First-principles data

formula	space group	system	functional	mean distance to the closest neighbouring atom [Å]	mean bond length between the In site and its 3 nearest neighbours [Å]
hexagonal BiInSr	P6_3/mmc, #194	at the lattice parameters of SrAgBi	DFT (PBE)	3.104	2.856